Formula	Space group	System	Functional	Result
LaLu5Al2O12	Cm	-	PBE	mean electron mass 0.39 electron masses
WSO6	P4/mmm	-	PBEsol	volume 12.0 Å³ per atom
K2BrCl	P4/mmm	-	PBE	energy of formation -1.90 eV per atom
CdHgSeTe	P3m1	+2.25% shear strain between [0001] and [11-20]	r2SCAN	energy relative to the unstrained cell 0.574 meV/atom; shear stress 0.250 GPa